DFT results

Pt2Ga (111) (Fm-3m) | DFT-PBE | work function: 5.19 eV
Tb2Al3C3H2 (P6_3/mmc) | r2SCAN, with faces that a learned potential relaxed and DFT didn't | formation energy of a 5 nm particle, from slabs that a learned potential relaxed and DFT didn't: -0.356 eV per atom